First-principles data

alpha-quartz SiO2 (space group P3221), C on O's site next to interstitial K, charge +1, C1 symmetry, local vibrational mode: the only one, an asymmetric Si-C-Si stretch, in a phonon gap; r2SCAN meta-GGA; fraction of the mode's kinetic energy localized on the defect's C atom 0.59; fraction of the mode's kinetic energy on a Si atom 1.82 Å from the defect's C atom 0.08; mode KE fraction on one nearby O 0.08; fraction of the mode's kinetic energy on a Si atom 1.83 Å from the defect's C atom 0.07; vibration angle of the defect's C atom with respect to the c-axis 57 degrees
elemental silicon-I, (Nᵢ + N(Si)) complex, charge 0, C2 symmetry, local vibrational mode: the highest of 4, shared by the defect's N and N; r2SCAN meta-GGA; proportion of the vibrational mode's kinetic energy carried by one atom of the defect's nitrogen pair 0.43; E_kin(atom)/E_kin(mode) for the other of the two N atoms in the defect 0.42; kinetic energy fraction of the mode localized on the larger contributor of the 2 Si neighbors at 1.79 Å from the defect N 0.06; squared amplitude of the normalised mass-weighted eigenvector on a Si atom 1.79 Å from the defect N, smaller of 2 such values 0.06; fraction of the mode's kinetic energy on a Si atom 1.77 Å from the defect's N atom 0.03; tilt of the oscillation direction away from ⟨110⟩ for one of the two N atoms of the defect complex 18 degrees
beta-trisilicon tetranitride (space group P6₃/m, hexagonal), (Hf(Si) + C(Si)) complex, charge 0, C1 but nearly Cs symmetry, local vibrational mode: the highest of 2, mainly a stretch of N-C; r2SCAN meta-GGA; fraction of the mode's kinetic energy localized on the defect's C atom 0.59; fractional contribution to the kinetic energy of the mode from one nitrogen atom located 1.35 Å from the defect carbon 0.32; vibration angle of the defect's C atom with respect to the c-axis 90 degrees
monoclinic hafnium dioxide, point defect Nᵢ, charge +1, C1 symmetry, local vibrational mode: the only one; r2SCAN meta-GGA; fraction of the mode's kinetic energy localized on the defect's N atom 0.51; fractional contribution to the kinetic energy of the mode from one oxygen atom located 1.46 Å from the defect nitrogen 0.33; fractional contribution to the kinetic energy of the mode from one oxygen atom located 1.53 Å from the defect nitrogen 0.11
4H-carborundum, (P(Si) + C(Si)) complex, 4H polytype, charge +1, C1 symmetry, local vibrational mode: the 2nd highest of 7, mostly of atoms other than the defect's C and P, in a phonon gap; r2SCAN meta-GGA; fractional contribution to the mode kinetic energy from one C neighbor 1.72 Å from the defect's C 0.24; fraction of the mode's kinetic energy on one C atom 1.68 Å from the defect C (larger fraction of 2 such atoms) 0.21; fraction of the mode's kinetic energy on a C atom 1.68 Å from the defect C (smaller fraction of 2 such atoms) 0.10; fractional contribution to the mode kinetic energy from one C neighbor 1.67 Å from the defect's C 0.09; fraction of the mode's kinetic energy on a C atom 1.81 Å from the defect's P atom 0.07; fraction of the mode's kinetic energy on a C atom 1.82 Å from the defect's P atom 0.05